When the gas-phase oxidative addition of SiH$_{4}$ to RuH$_{2}$(PF$_{3}$)$_{3}$ to form RuH$_{3}$(SiH$_{3}$)(PF$_{3}$)$_{3}$ is calculated with ωB97X-D3(BJ) (remark: an atom bridges the metal and another atom in the product; the path may end in a higher isomer of the product), the Ru Hirshfeld charge (product) is 0.00 e. We ran ωB97X-D3(BJ) on the gas-phase oxidative addition Ru(CH2CHCHCH2)(CO)2 + CH4 → RuH(CH2CHCHCH2)(CH3)(CO)2 (remark: a species has a lower, rearranged form; the path may end in a higher isomer of the product) and found that its Ru Hirshfeld charge (product) is 0.33 e. When the gas-phase oxidative addition of PH$_{3}$ to Ru(CO)$_{3}$ to form RuH(PH$_{2}$)(CO)$_{3}$ is calculated with ωB97X-D3(BJ), the Ru Hirshfeld charge (product) is 0.20 e.